alpha-GaN, missing Ga atom next to a B dopant on a Ga site (v_Ga–B_Ga), charge -2, spin 1/2, about C1 symmetry, nucleus: Ga with 4 N at 1.92 to 2.00 Å, 3.26 Å from the atom with the most spin / HSE06 (remark: the isotropic part lacks core polarization) / principal ⁶⁹Ga hyperfine value (smallest in size): -4.72 MHz / principal ⁶⁹Ga hyperfine value (middle in size): -5.96 MHz / principal ⁶⁹Ga hyperfine value (largest in size): -6.87 MHz
monoclinic Ga2O3, Mg dopant on a Ga site (Mg_Ga), charge +1, spin 1, on the Ga site with 6 O at a mean 2.00 Å, about C1 symmetry, nucleus: Ga with 4 O at 1.81 to 1.92 Å, 1.92 Å from the atom with the most spin / HSE06 (remark: the isotropic part lacks core polarization) / principal ⁶⁹Ga hyperfine value (smallest in size): -37.1 MHz / principal ⁶⁹Ga hyperfine value (middle in size): -39.4 MHz / principal ⁶⁹Ga hyperfine value (largest in size): -41.0 MHz